DFT results

Q: What does r²SCAN give for TaWMoSi6 (Cm) (remark: doubtful: it includes the strain energy of another functional's geometry)?
A: The E_form is -0.37 eV/atom.